Simulation summary

## a-InGaZnO4 at a low density of 5.53 g/cm³, O vacancy (charge +2)
r2SCAN meta-GGA results
remark: not checked against measurements; a learned potential made the glass; with the core hole its sign may differ; some sites include a lasting rearrangement of the glass
1σ of the initial-state O 1s ΔBE across 33 sites (mean over O within 4 Å of the defect, vs. the same atoms without the defect): 0.15 eV